Cu2Sc5Te (space group No. 140) by r2SCAN meta-GGA => reflectance at 450 nm 37 %, reflectance at 550 nm 49 %, reflectance at 633 nm 51 %, reflectance at 650 nm 50 %
Al4Pd2YSr (space group No. 38) by r2SCAN meta-GGA => reflectance at 450 nm 51 %, reflectance at 550 nm 51 %, reflectance at 633 nm 51 %, reflectance at 650 nm 51 %
YLa2As3 (space group No. 164) by r2SCAN+rVV10 => reflectance at 450 nm 34 %, reflectance at 550 nm 33 %, reflectance at 633 nm 36 %, reflectance at 650 nm 36 %
Ag5Cu2La4 (space group No. 10) by r2SCAN meta-GGA => reflectance at 450 nm 47 %, reflectance at 550 nm 53 %, reflectance at 633 nm 58 %, reflectance at 650 nm 59 %